Computed values

| crystal | symmetry | method | remark | energy of mixing from Ba2BiInS5 and Sr2BiInS5 in the Cmc21 structure [meV/atom] |
|---|---|---|---|---|
| BaSrBiInS$_5$ | Cmc2$_1$ | rev-vdW-DF2 | doubtful: it includes the strain energy of another functional's geometry | 1.097 |